Calculated properties

Compound, Space group, Case, Functional, Remark, Result
PbSiCSn, "Pmm2, #25", "+2% strain along [010], no Poisson relaxation", rev-vdW-DF2, doubtful, strain energy 2.303 meV atom⁻¹
Ta₂Nb₄AsP₅, "Imm2, #44", +1% uniaxial deformation along [001], r2SCAN, -, strain energy 0.990 meV atom⁻¹; uniaxial tensile stress (negative in compression) 2.162 GPa
Nb₄AlC₃ MAX phase, -, under +3.6% shear between [11̄00] and [112̄0], MACE-MPA-0 (machine-learned potential), -, strain energy 6.654 meV atom⁻¹; shear component of the stress tensor 4.515 GPa
MnS, I-4m2, +1% biaxial strain in the (001) plane, PET-OMat-S (machine-learned potential), doubtful, strain energy 0.760 meV atom⁻¹; mean in-plane stress σ∥ (positive = tensile) 0.506 GPa
ordered Ba₀.₅Sr₀.₅F₂, "P4/mmm, #123", (100)-plane biaxial strain: +1%, PBE, -, strain energy 1.167 meV atom⁻¹; mean in-plane stress σ∥ (positive = tensile) 0.970 GPa
NbOsO₄, "Cmmm, #65", -1% uniaxial deformation along [100], MACE-MPA-0 (machine-learned potential), -, strain energy 0.647 meV atom⁻¹; uniaxial tensile stress (negative in compression) -1.780 GPa
Cs₂LiIrC₆N₆, "Fm3̄m, #225", (001)-plane biaxial strain: +1.2%, PBEsol, -, strain energy 0.686 meV atom⁻¹; mean in-plane stress σ∥ (positive = tensile) 0.599 GPa
NiAuSn8, C222, -0.75% uniaxial strain along [010], MACE-MPA-0 (machine-learned potential), -, strain energy 0.248 meV atom⁻¹; uniaxial tensile stress (negative in compression) -0.424 GPa
ferroelectric LiNbO3, R3c, -1% uniaxial strain along [1-100], MACE-MPA-0+D3(BJ) (machine-learned potential), -, strain energy 0.508 meV atom⁻¹; uniaxial tensile stress (negative in compression) -1.534 GPa
niobium monoarsenide, "I4₁md, #109", +1.2% uniaxial deformation along [001], PBEsol, -, strain energy 1.147 meV atom⁻¹; uniaxial tensile stress (negative in compression) 1.901 GPa
ordered Cd₀.₅Zn₀.₅O, "P3m1, #156", (0001)-plane biaxial strain: -0.5%, PBEsol, -, strain energy 0.366 meV atom⁻¹; mean in-plane stress σ∥ (positive = tensile) -0.683 GPa
In7P5As2, R3m, +1% biaxial strain in the (0001) plane, SevenNet-0 (machine-learned potential), -, strain energy 1.785 meV atom⁻¹; mean in-plane stress σ∥ (positive = tensile) 1.003 GPa
Lu₄ScGaAl₂O₁₂, "R3, #146", +1.2% uniaxial deformation along [11̄00], PBE, doubtful: it includes the strain energy of another functional's geometry, strain energy -0.894 meV atom⁻¹
Mn₂CoNiGe₂, "P6̄m2, #187", (0001)-plane biaxial strain: -1.5%, PET-OMat-S (machine-learned potential), -, strain energy 6.360 meV atom⁻¹; mean in-plane stress σ∥ (positive = tensile) -5.595 GPa
YZnPO, "R3̄m, #166", +1.6% biaxial (101̄0) strain at constant perpendicular cell length, PBEsol, -, strain energy 6.087 meV atom⁻¹; mean in-plane stress σ∥ (positive = tensile) 3.791 GPa
CaGa₄O₇, "C2/c, #15", "-3% strain along [001], no Poisson relaxation", GFN1-xTB (tight binding), -, strain energy 5.239 meV atom⁻¹; uniaxial tensile stress (negative in compression) -4.253 GPa